Calculated properties

Crystal	Symmetry	System	Theory	Remark	Result
GeSnV	Fdd2, No. 43	-	r2SCAN meta-GGA	-	density of states within about 0.2 eV of the Fermi energy 0.290 states/eV per atom; spin polarisation in the vicinity of the Fermi level -6.17 %; largest single-site spin moment (m_max) 1.060 μ_B
ordered Sn0.5Si0.5STe	Pm, No. 6	-	r²SCAN+rVV10	-	density of states within about 0.2 eV of the Fermi energy 0.317 states/eV per atom
Mo2Nb2W	I4/mmm, No. 139	-	DFT (PBE)	-	density of states within about 0.2 eV of the Fermi energy 0.538 states/eV per atom; G_Hill 94.56 GPa; aggregate Young's modulus Y (VRH) 249.6 GPa; C11 401.8 GPa; C12 152.4 GPa; C13 144.8 GPa
Be2CaGe2	P4/nmm, No. 129	(100) facet, film 4.0 angstroms in thickness	DFT (PBE)	doubtful: the k-mesh, or the interpolation on it, may be too coarse	density of states within about 0.2 eV of the Fermi energy 0.380 states/eV per atom
CrN2W	I4mm, No. 107	-	DFT-LDA	-	density of states within about 0.2 eV of the Fermi energy 0.578 states/eV per atom; mean carrier speed at the Fermi energy 3.631 10⁵ m/s
MoReS4	Pm, No. 6	two-dimensional crystal, layer count 2	DFT-LDA	-	density of states within about 0.2 eV of the Fermi energy 0.475 states/eV per atom
NiPtZn2	Pmmm, No. 47	(110) facet, film 8.6 angstroms in thickness	r2SCAN meta-GGA	-	density of states within about 0.2 eV of the Fermi energy 0.379 states/eV per atom
GeSiTi	-	film with its surfaces parallel to the (010) planes, roughly 8 angstroms thick, using the ordered phase's crystallographic axes, outermost germanium atoms replaced by carbon	DFT-LDA	-	density of states within about 0.2 eV of the Fermi energy 0.525 states/eV per atom
AlCo2Ta	P4/mmm, No. 123	(110) facet, film 7.9 angstroms in thickness	r2SCAN meta-GGA	-	density of states within about 0.2 eV of the Fermi energy 0.940 states/eV per atom
C54 Ge2Ti	-	(010) facet, film 6.5 angstroms in thickness	PBE+rVV10L	-	density of states within about 0.2 eV of the Fermi energy 0.516 states/eV per atom
SiTi	Cmmm, No. 65	(100) facet, film 9.0 angstroms in thickness	DFT-LDA	-	density of states within about 0.2 eV of the Fermi energy 0.774 states/eV per atom
CoMnTiV	P4mm, No. 99	(110) facet, film 4.1 angstroms in thickness	DFT (PBEsol)	-	density of states within about 0.2 eV of the Fermi energy 1.237 states/eV per atom; spin polarisation in the vicinity of the Fermi level -27.64 %; largest single-site spin moment (m_max) 1.304 μ_B
D03 TaW3	-	(110) facet, film 6.7 angstroms in thickness	DFT (PBEsol)	-	density of states within about 0.2 eV of the Fermi energy 1.002 states/eV per atom
IrO4Ru	P-421m, No. 113	(100) facet, film 8.9 angstroms in thickness	DFT (PBEsol)	-	density of states within about 0.2 eV of the Fermi energy 0.816 states/eV per atom
CuO2Sn	P4mm, No. 99	two-dimensional crystal, 1 layer thick	DFT-LDA	doubtful	density of states within about 0.2 eV of the Fermi energy 0.248 states/eV per atom
NiSe	P4/nmm, No. 129	-	PBE+D3(BJ)	-	density of states within about 0.2 eV of the Fermi energy 1.056 states/eV per atom; mean carrier speed at the Fermi energy 3.202 10⁵ m/s